Computed values

1. clean Ru(0001) surface, reaction Ru(dmbd)(CO)3 → C9H9O3Ru* + H* (by C-H scission; Ru(dmbd)(CO)3 = tricarbonyl(2,3-dimethylbutadiene)ruthenium) at a full inhibitor layer of butanal (bound by butanal → C4H7O* + ½ H2; 3.8 per nm²), 1.57 nm² surface unit cell: rev-vdW-DF2//r2SCAN+rVV10 (remark: not checked against measurements; an unconfirmed saddle; the inhibitors move aside, over an unknown barrier) energy of the transition state with respect to the separated reactants 1.13 eV, ΔE‡ (from the adsorbed state) 1.63 eV, increase in TS energy caused by the inhibitor, relative to the uninhibited surface, each at its best site 4.31 eV
2. cubic ruthenium aluminide (RuAl) [Pm-3m, No. 221], (4 4 -1)-oriented surface, miscut from (110), not reconstructed, energetically preferred edge in PBEsol at the middle of the chemical potential range, most undercoordinated atom aluminum with 7 neighbors, 0.5 Al atoms per period above the bulk-plus-terrace count: r2SCAN+rVV10 on rescaled PBEsol geometries (remark: not checked against measurements) surface energy (chemical potentials midway between the pure elements' limits) 2.74 J/m^2